DFT results

Within r²SCAN, Yb(HF)(BF<sub>4</sub>)<sub>2</sub>F in P2<sub>1</sub>/m, No. 11 is found to have a hole mass along the b-axis of 20 m₀. Within r²SCAN, Ca<sub>2</sub>Cu<sub>4</sub>GaGe<sub>3</sub> in P-4m2, No. 115 is found to have a dip position in the reflection spectrum of 440 nm and a R<sub>min</sub> at the reflectivity dip of 34 %. CdZn<sub>4</sub>Se<sub>5</sub> in P3m1, No. 156 was studied in r²SCAN, where its stiffness coefficient c<sub>11</sub> equals 94.7 GPa, its stiffness coefficient c<sub>12</sub> equals 45.9 GPa, its stiffness coefficient c<sub>13</sub> equals 37.3 GPa, its stiffness coefficient c<sub>33</sub> equals 120 GPa, its stiffness coefficient c<sub>44</sub> equals 20.6 GPa and its stiffness coefficient c<sub>14</sub> equals 0.1 GPa. Within r²SCAN shifted to the HSE06 gap, Sr<sub>3</sub>MoO<sub>6</sub> in P1, No. 1 is found to have an index of refraction at 589 nm along a principal axis tilted 53° from b of 2.15, an index of refraction at 589 nm along a principal axis tilted 25° from a of 2.17 and a RI at 589 nm (23° from the c axis) of 2.17. Within r²SCAN+rVV10, K<sub>3</sub>ScTe<sub>3</sub> in C2/m, No. 12 is found to have a Bader partial charge averaged over K sites of 0.81 e, a Bader partial charge averaged over Sc sites of 1.64 e and a Bader partial charge averaged over Te sites of -1.35 e. Within r²SCAN, EuZnAsH in P3m1 is found to have an effective mass of electrons of 0.32 m₀. Within r²SCAN, TlPt<sub>2</sub>Se<sub>3</sub> in P-3m1, No. 164 is found to have a conduction-band density-of-states effective mass of 0.73 m₀, an effective density of states in the conduction band at room temperature of 1.6e+19 cm^-3, an energy separation to the next conduction band of 0.36 eV, a hole mass of 0.34 m₀, a m*<sub>DOS</sub>,h of 0.78 m₀ and an effective DOS N<sub>v</sub> (T = 300 K) of 1.7e+19 cm^-3. Nb<sub>4</sub>Au in Fmmm, No. 69 was studied in r²SCAN, where its imaginary part of the dielectric constant due to interband transitions at 3 eV equals 18 and its imaginary part of the dielectric constant due to interband transitions at 5 eV equals 13. Within r²SCAN, Pu<sub>2</sub>TeF<sub>3</sub> in C2/m, No. 12 is found to have a magnetic moment of 1.83 Bohr magnetons per atom. Within r²SCAN, Ta<sub>4</sub>Ru<sub>5</sub>Sn in P4/mmm, No. 123 (remark: elastically unstable) is found to have a mass density of 14.1 g cm⁻³. Within r²SCAN, Ti<sub>4</sub>RhBi<sub>2</sub> in I4/mcm, No. 140 is found to have a total DOS at the Fermi energy calculated with SOC of 0.41 per eV per atom. Within r²SCAN, Sr<sub>3</sub>CaU<sub>2</sub>N<sub>6</sub> in C2/m, No. 12 is found to have a magnitude of the spin contribution to the uranium magnetic moment in the presence of SOC of 0.78 Bohr magnetons.